Simulation summary

We ran GGA-PBE on trigonal CoAgCu (space group P3m1, no. 156) (-3% biaxial strain in the (0001) plane) and found that its volume per atom is 13.2 Å3/atom.
When LiZrPt2 (space group Fm-3m) (at 4 GPa) is calculated with GGA-PBE, the D(E) averaged from about 0.2 eV below to about 0.2 eV above EF is 0.467 states/eV per atom and the mean Fermi velocity ⟨vF⟩ is 7.561 10⁵ m/s.
When trigonal Pb2Cd2S3Se (space group P3m1, no. 156) is calculated with rev-vdW-DF2 (remark: doubtful: it includes the strain energy of another functional's geometry), the formation enthalpy is -0.53 eV per atom.
When orthorhombic Pt2PbSi (space group Pmc21, no. 26) (on the lattice of Pt2GeSi) is calculated with GGA-PBEsol, the nearest-neighbor distance averaged over all atoms is 2.370 Å and the mean Pb-site bond distance (CN = 8) is 2.731 Å.
We ran PET-MAD-S 1.6+D3(BJ) (machine-learned potential) on rhombohedral Bi2S3 (bismuth sulphide) (space group R-3m, no. 166) (remark: without LO-TO splitting) and found that its highest-frequency Γ mode without LO–TO splitting is 275 1/cm.
We ran PET-MAD-S 1.6 (machine-learned potential) on monoclinic Hf6C5 (space group C2/m, no. 12) (+2.4% biaxial strain in the (001) plane) and found that its strain energy Es is 19.18 meV per atom and its ⟨σ∥⟩ (tension positive) is 9.151 GPa.
When PdPb2 (space group I4/mcm) (at 0.5 GPa) is calculated with GGA-PBEsol, the lattice parameter along the a axis is 6.863 Å, the unit-cell parameter c is 5.805 Å, the density ρ is 12.65 g cm⁻³, the nearest-neighbor distance averaged over all atoms is 2.936 Å, the d_min(Pb–first shell) is 2.952 Å and the maximum first-shell Pb–neighbour separation r_max is 3.660 Å. Experimentally, PdPb2 (C16, I4/mcm) at ambient pressure has a = 6.865, c = 5.844 Å.
When hexagonal InAs (indium monoarsenide) (space group P63/mmc, no. 194) is calculated with GGA-PBEsol, the D(E) averaged from about 0.2 eV below to about 0.2 eV above EF is 0.395 states/eV per atom, the mean Fermi velocity ⟨vF⟩ is 7.898 10⁵ m/s and the energy difference ΔE with respect to the wurtzite phase is 176.5 meV per atom.